## Tl3MoBr2Cl6 (space group P-1, no. 2)
r2SCAN+U+rVV10 shifted to the HSE06 gap results
calculated E_onset − E_g: 0.20 eV
direct-transition absorption onset at α = 10 × 10⁴ cm⁻¹: 3.00 eV
optical absorption coefficient for vertical transitions at a wavelength of 589 nm: 2.2 per μm
ideal PCE at 0.5 μm absorber thickness (direct transitions only): 22.9 %